monoclinic β polymorph of Ga2O3 (C2/m) with Ga-site In doping (site fraction 4.17%, dopant density 1.6×10²¹/cm³), periodic array of neutral dopants, site beside 6 O, at the undoped r2SCAN lattice, site symmetry m
functional: r2SCAN meta-GGA
remark: not checked against measurements
lattice strain along a if the cell were freed: 0.509 %
lattice strain along b if the cell were freed: 0.554 %
lattice strain normal to a and b if the cell were freed: 0.289 %
ratio of linear lattice strain to dopant concentration, ε/N: 2.84 Å³
calculated strain-induced band-gap shift (dopant lattice strain only): -0.106 eV